Computed values

| crystal | case | functional | remark | participation of the named motion in the band [%] |
|---|---|---|---|---|
| dehydroxylated α-quartz SiO2(0001) with a siloxane-bridge termination | band of the rock of CH3 bonded to N (mixed with the antisymmetric N-C stretch of CH3 bonded to N; the 4th highest in wavenumber of 4 such; one mode per cell) at the reacting site after the step SiMe3(NMe2) → SiMe3* + NMe2*, 1.4 nm² per periodic cell | r²SCAN+rVV10 | the product may have lower forms | 66 |